We ran r2SCAN on Hf1 O9 Sr3 Ti2 [P4/mmm] and found that its energy of formation is -3.49 eV per atom.
Experiment gives Au1 Cs1 (Pm-3m) a Debye temperature of 72 K (CsCl type, 4.2 K, from recoil-free fraction relative to metallic Au, at 1 bar, 197Au Mössbauer spectroscopy). When Au1 Cs1 [Pm3̄m] is calculated with PBEsol, the Poisson's ratio (Hill average) is 0.269, the longitudinal speed of sound in a polycrystal is 1.852 km/s, the transverse speed of sound in a polycrystal is 1.042 km/s and the elastic Debye temperature is 104.3 K.
We ran r2SCAN on a freestanding sheet of Hf1 Mo1 S4 and found that its work function is 6.33 eV.
When Mo1 Ru1 Se2 Te2 [P2/m] is calculated with LAK, the calculated band gap is 0.00 eV.
When InGa3Al2P6 [P3m1] is calculated with r2SCAN, the energy of formation is -0.55 eV per atom.
When ideal β-cristobalite GeO₂ [Fd3̄m] ((110)-plane biaxial strain: -2%) is calculated with PBEsol (remark: doubtful), the energy relative to the unstrained cell is 9.250 meV/atom.
We ran GLLB-SC on In3Al2GaP3As3 [Cm] (-3% uniaxial strain along [001]) and found that its calculated smallest direct gap is 1.964 eV.
We ran PBEsol on beta-Si₃N₄ ((0001)-plane biaxial strain: +1%) and found that its strain normal to the (0001) plane is -0.399 %.
When Mg1 S1 [P6₃mc] (under an applied pressure of 1.5 GPa) is calculated with PBEsol, the calculated smallest direct gap is 3.442 eV.
We ran PET-OMat-S (machine-learned potential) on Cd2 Lu1 Pt1 [P4/mmm] and found that its energy of formation is -0.50 eV per atom.
When PbZnTe2 [P-4m2] is calculated with LDA, the lowest optical phonon at the zone centre (negative if imaginary) is 28.84 cm⁻¹.
When B1 Sb1 [P6̄m2] is calculated with LDA, the bulk modulus is 54 GPa.
We ran PBEsol on Mn3 O4 [Fdd2] and found that its calculated smallest direct gap is 0.675 eV.
We ran PBEsol+D3(BJ) on Al3 In1 O8 Zn2 [Cm] (uniaxial strain ε = +1% along [100]) and found that its volume is 10.4 Å³ per atom.
When Ag1 Al1 S1 Te1 [Pmm2] is calculated with r2SCAN, the energy of formation is -0.38 eV per atom.
We ran r2SCAN on S2 Se3 Sn5 [R3̄m] and found that its volume is 26.0 Å³ per atom.
We ran MACE-MPA-0 (machine-learned potential) on Cs2 F4 Hg1 [I4/mmm] and found that its volume is 23.5 Å³ per atom.
We ran r2SCAN on Fe1 Ga3 [P4₂/mnm] ((001)-plane biaxial strain: +1.2%) and found that its energy relative to the unstrained cell is 2.800 meV/atom and its mean in-plane stress, positive in tension is 2.397 GPa.
When S2 Tl1 Y1 [P6₃/mmc] is calculated with r2SCAN, the calculated band gap is 1.75 eV.
When Hf1 O6 Sr2 Ti1 [P4/mmm] (uniaxial strain ε = +1% along [100]) is calculated with r2SCAN, the mean electron mass is 0.73 electron masses.
When O4 Si1 Ti1 [Cmmm] ((010)-plane biaxial strain: -0.75%) is calculated with PET-OMat-S (machine-learned potential), the energy relative to the unstrained cell is 2.469 meV/atom and the mean in-plane stress, positive in tension is -5.725 GPa.
When Ir1 Mg2 Ni1 O6 [P2₁/c] is calculated with PBE+U, the net moment is 0.08 μB per atom.
We ran PBEsol on Fe1 Mn1 Pd5 Pt1 [Pmmm] and found that its volume is 14.2 Å³ per atom.
When Si1 Ta1 [P6₃/mmc] (under an applied pressure of 1.5 GPa) is calculated with LDA, the lowest optical phonon at the zone centre (negative if imaginary) is 64.30 cm⁻¹.
When O8 Si3 Sn1 [C2/m] is calculated with HSE06@PBE, the calculated smallest direct gap is 5.019 eV.
When Cd2AsBr [P3m1] is calculated with PBE, the bulk modulus is 19 GPa.
When D022 TiAl₃ ((001)-plane biaxial strain: +3%) is calculated with EAM (force field) (remark: doubtful: it relaxed to a cell whose proportions differ from the given one's by over 8%), the energy relative to the unstrained cell is 12.05 meV/atom and the mean in-plane stress, positive in tension is 3.502 GPa.
We ran PBE+D3(BJ) on Ga1 In1 S1 Se1 [P3m1] (+3.6% equibiaxial strain in (0001), other strain components zero) and found that its calculated band gap is 0.18 eV.
We ran LDA on Co1 Fe1 Mn1 Ni9 [Amm2] (remark: doubtful: it includes the strain energy of another functional's geometry) and found that its energy of formation is -0.01 eV per atom.
We ran optB88-vdW on S1 Se1 Zr1 [P6₃mc] and found that its volume is 24.3 Å³ per atom.
When Ge1 N8 Sn5 [Pm] is calculated with SevenNet-0 (machine-learned potential), the bulk modulus is 101 GPa.
When O5 Se4 Te3 [Amm2] is calculated with rev-vdW-DF2, the volume is 23.3 Å³ per atom.